Simulation summary

| crystal | case | method | remark | result |
|---|---|---|---|---|
| amorphous InGaZnO4 of low density (5.24 g/cm³) | O atom (bonded to 1 In and 2 Zn at 1.91 to 2.01 Å), defect-free, quenched sample 6 | r2SCAN | such values missed their lab check; a learned potential made the glass; the sign means little, as η is near 1 | quadrupole coupling C_Q of ¹⁷O -4.64 MHz; field-gradient asymmetry η 0.93 |
| aqueous reaction Si(NH2)2F-NHSiH3 + F⁻ (Si–N cleavage, SiN_x cluster model) | 6 further explicit waters, etchant at 1 mol/L, associative path | PBE0-D3(BJ)/SMD//B3LYP-D4 | this method missed its lab check | Gibbs energy of the third intermediate relative to the separated reactants (adduct, 25 °C) -25.6 kJ/mol; Gibbs energy of the fourth transition state relative to the separated reactants (2 H transfers, 25 °C) 26.1 kJ/mol; Gibbs energy of the fourth intermediate relative to the separated reactants (adduct, 25 °C) -5.7 kJ/mol; Gibbs energy of the fifth transition state relative to the separated reactants (Si-F forms and H transfer, 25 °C) 36.8 kJ/mol; Gibbs energy of the fifth intermediate relative to the separated reactants (adduct, 25 °C) -2.5 kJ/mol; Gibbs energy of the sixth intermediate relative to the separated reactants (adduct, 25 °C) 1.6 kJ/mol |
| gaseous Ru(N2) | name: (dinitrogen)ruthenium | ωB97M-V without VV10//ωB97X-D3(BJ) | not checked against measurements | mean static electronic polarizability 8.52 Å³ |
| hydroxylated wurtzite ZnO(0001) (5.6 bridging OH/nm²) | Cl atom (bonded to Mo, and to Zn of the surface; Cl-Mo 2.48 Å, Cl-surface Zn 2.42 Å) of intact adsorbed MoO2Cl2, coverage 0.92 per nm² | r2SCAN ΔSCF on r2SCAN+rVV10 geometries | its lab check passed, but had no case like this; the slab has an unscreened polarization field; partly dissociated, with a bond stretched by over 18%; the slab's own field lowers the top's lines by roughly 0.2 eV against the substrate's; a bond of the surface opens | core-level Cl 2p3/2 binding energy (from the vacuum level of the adsorbate-free surface, calibrated to one measured line) 202.45 eV |